| Compound | Space group | experiment | Functional | Density [g/cm³] | Energy above competing phases [meV/atom] | Cohesive energy [eV/atom] | States at Fermi level [per eV per atom] |
|---|---|---|---|---|---|---|---|
| rhombohedral HgIn2S4 (mercury thioindate) | R3m, #160 | HgIn2S4 (spinel, Fd-3m): density = 5.79 g/cm³ (directly measured density) | r²SCAN+rVV10 | 5.40 | 117 | 3.16 | 0.05 |
| tetragonal Li5Pt3Sb3 | I-4m2, #119 | - | r2SCAN | 8.91 | 4 | 3.68 | 0.33 |